YSc2AlN4 [I-4m2] by PET-OMAD-S (machine-learned potential) → lowest zone-center optical phonon frequency (negative if imaginary) -199.4 1/cm
InGaAlP3 [Imm2, no. 44], (001) biaxial strain, ε = +1% by GGA-PBE → lowest zone-center optical phonon frequency (negative if imaginary) 76.32 1/cm, orientationally averaged electronic relative permittivity ε_r,∞ 10.09, n_∞ (orientational average) 3.177
PtPdTe2S2 [P2/m, no. 10] by PET-OMat-S (machine-learned potential) → lowest zone-center optical phonon frequency (negative if imaginary) 81.40 1/cm
SnO [Pmn2_1, no. 31], [001] axis strained by +1%, remaining dimensions unchanged by PBEsol+D3(BJ) (remark: doubtful: it relaxed to a cell whose proportions differ from the given one's by over 8%) → lowest zone-center optical phonon frequency (negative if imaginary) 83.11 1/cm
ordered Cu3P0.5As0.5 [P4/mmm, no. 123] by PET-OMAD-S (machine-learned potential) → lowest zone-center optical phonon frequency (negative if imaginary) 83.01 1/cm
BaLiAgGeSe4 [I-4, no. 82], [001] axis strained by +3%, remaining dimensions unchanged by GGA-PBEsol → lowest zone-center optical phonon frequency (negative if imaginary) 37.92 1/cm
sinoite (Si2N2O), [001] axis strained by +2%, remaining dimensions unchanged by GGA-PBEsol → lowest zone-center optical phonon frequency (negative if imaginary) 161.5 1/cm, orientationally averaged electronic relative permittivity ε_r,∞ 3.387, n_∞ (orientational average) 1.840; vs experimental value: unstrained Si2N2O (sinoite, Cmc21): refractive index = 1.85 (at 589 nm, greatest principal value)
FeSi-type RuSi [P2_13, no. 198] by PET-OMat-S (machine-learned potential) → lowest zone-center optical phonon frequency (negative if imaginary) 130.4 1/cm
W3Mn [Pm-3n] by MACE-MPA-0 (machine-learned potential) → lowest zone-center optical phonon frequency (negative if imaginary) 32.40 1/cm
CoAgCu2Al6 [P3m1, no. 156] by SevenNet-l3i5 (machine-learned potential) → lowest zone-center optical phonon frequency (negative if imaginary) 66.79 1/cm
Hf2N2S [P6_3/mmc, no. 194], -4.5% biaxial strain in (0001), no Poisson relaxation by GGA-PBEsol → lowest zone-center optical phonon frequency (negative if imaginary) 65.60 1/cm
La2YLuO6 [P3m1] by GGA-PBE → lowest zone-center optical phonon frequency (negative if imaginary) 60.83 1/cm
ZrMg [P4/mmm, no. 123], lattice parameters set to PdMg values by GGA-PBEsol → lowest zone-center optical phonon frequency (negative if imaginary) 373.1 1/cm
MnP-type NiSi by GGA-PBE → lowest zone-center optical phonon frequency (negative if imaginary) 151.0 1/cm
TlBiSe2 [R-3m, no. 166], (0001) biaxial strain, ε = -1% by SevenNet-l3i5 (machine-learned potential) → lowest zone-center optical phonon frequency (negative if imaginary) 38.24 1/cm
HfRuSi [F-43m, no. 216], lattice parameters set to HfCoSi values by GGA-PBEsol → lowest zone-center optical phonon frequency (negative if imaginary) 208.3 1/cm
RbInS2 [I4/mcm, no. 140] by MACE-MPA-0 (machine-learned potential) → lowest zone-center optical phonon frequency (negative if imaginary) 42.52 1/cm
LiCaIn2 [F-43m] by RPBE → lowest zone-center optical phonon frequency (negative if imaginary) 86.35 1/cm
marcasite-type RuTe2 by GGA-PBE → lowest zone-center optical phonon frequency (negative if imaginary) 103.3 1/cm
beta-Li3Sb by GGA-PBE → lowest zone-center optical phonon frequency (negative if imaginary) 168.5 1/cm, orientationally averaged electronic relative permittivity ε_r,∞ 10.18, n_∞ (orientational average) 3.191, linear birefringence (e-ray index minus o-ray index) 0.000
BaPb3 [Pm-3m, no. 221], lattice parameters set to CaPb3 values by SevenNet-0 (machine-learned potential) → lowest zone-center optical phonon frequency (negative if imaginary) 24.30 1/cm
SiGe3 [P-4m2], +3.6% biaxial strain in the (001) plane by GGA-PBE → lowest zone-center optical phonon frequency (negative if imaginary) 86.35 1/cm
ordered In0.75Ga0.25P [P-4m2, no. 115], +1.6% biaxial strain in (001), no Poisson relaxation by GGA-PBE → lowest zone-center optical phonon frequency (negative if imaginary) 62.36 1/cm
FeCoSi4 [R-3m, no. 166] by PET-OMat-S (machine-learned potential) → lowest zone-center optical phonon frequency (negative if imaginary) 100.1 1/cm